DFT results

r²SCAN predicts that the magnesium tin nitride Mg3SnN in Pm-3m, cubic has a CIELAB lightness of 58, a color coordinate a* of -4, a b* value of -9 and a C* value in CIELAB color space of 10.
r²SCAN predicts that Ba2SrCaAg in P4/mmm has a CIELAB lightness of 81, a color coordinate a* of 3, a b* value of 10 and a C* value in CIELAB color space of 11.